Calculated properties

r2SCAN with HSE06 band edges gives the point defect C_Si in Ho2Si4CN6 (P21/c, #14) (site 4e at 0.5 0.52 0.25) (remark: 4f levels left out) a trap level E_t − E_v (+2/0) of 0.92 eV, a trap depth E_c − E_t (+2/0) of 3.51 eV, a trap level E_t − E_v (0/-2) of 3.81 eV and a trap depth E_c − E_t (0/-2) of 0.61 eV. r2SCAN with HSE06 band edges gives the point defect Cr_Hf in ordered Hf0.25Ti0.75O2 (P-1, #2) a trap level E_t − E_v (+2/+1) of 1.00 eV, a trap depth E_c − E_t (+2/+1) of 3.06 eV, a trap level E_t − E_v (+1/0) of 1.28 eV, a trap depth E_c − E_t (+1/0) of 2.77 eV, a trap level E_t − E_v (0/-1) of 1.94 eV and a trap depth E_c − E_t (0/-1) of 2.12 eV. HSE06 hybrid DFT gives the point defect V_O in Li8PbO6 (R-3, #148) (remark: further charges may be stable) a trap level E_t − E_v (+2/0) of 2.12 eV and a trap depth E_c − E_t (+2/0) of 1.96 eV. r2SCAN with HSE06 band edges predicts that the point defect V_Zr in Ca3HfZr2N6 (C2/m, #12) (remark: further charges may be stable) has a trap level E_t − E_v (+2/-3) of 0.85 eV, a trap depth E_c − E_t (+2/-3) of 0.56 eV, a trap level E_t − E_v (-3/-4) of 0.86 eV and a trap depth E_c − E_t (-3/-4) of 0.55 eV. r2SCAN+rVV10 with HSE06 band edges predicts that Be on Al's site in AlPS4 (P-42c) (remark: further charges may be stable) has a trap level E_t − E_v (0/-1) of 1.13 eV and a trap depth E_c − E_t (0/-1) of 2.60 eV. HSE06 hybrid DFT gives a nearest-neighbor W_Hf–F_O pair in ordered Hf0.5Zr0.5O2 (Pc, #7) (an ordered alloy) (remark: some electrons of F_O–W_Hf(-2) may be the host's own; some electrons of F_O–W_Hf(-5) may be the host's own; F_O–W_Hf(-5) may not be converged) a trap level E_t − E_v (-2/-5) of 5.20 eV and a trap depth E_c − E_t (-2/-5) of 0.38 eV. HSE06 hybrid DFT gives As on Se's site in AgAl3As2Se2 (P-4m2) a trap level E_t − E_v (+1/0) of 0.13 eV, a trap depth E_c − E_t (+1/0) of 1.93 eV, a trap level E_t − E_v (0/-1) of 1.05 eV and a trap depth E_c − E_t (0/-1) of 1.01 eV. r2SCAN with HSE06 band edges predicts that the point defect Zr_Bi in Bi2O2(SO4) (C2/c, #15) (remark: further charges may be stable) has a trap level E_t − E_v (+1/-1) of 3.47 eV and a trap depth E_c − E_t (+1/-1) of 0.57 eV. HSE06 hybrid DFT gives the point defect Cr_Sn in cassiterite (SnO2) (remark: further charges may be stable) a trap level E_t − E_v (+1/0) of 0.46 eV, a trap depth E_c − E_t (+1/0) of 2.38 eV, a trap level E_t − E_v (0/-1) of 1.66 eV and a trap depth E_c − E_t (0/-1) of 1.18 eV. DD-RSH-CAM gives the point defect Li_Cd in ordered CdSnAs0.5P1.5 (C2, #5) a trap level E_t − E_v (0/-1) of 0.02 eV and a trap depth E_c − E_t (0/-1) of 0.98 eV. HSE06 hybrid DFT predicts that the point defect C_O in BiBO3 (P21/c, #14) (site 4e at 0.43 0.61 0.33) has a trap level E_t − E_v (0/-2) of 2.37 eV and a trap depth E_c − E_t (0/-2) of 2.06 eV. r2SCAN with HSE06 band edges gives Li on Mg's site in Li2MgBr4 (Cmmm) (remark: further charges may be stable) a trap level E_t − E_v (0/-1) of 1.50 eV and a trap depth E_c − E_t (0/-1) of 4.31 eV.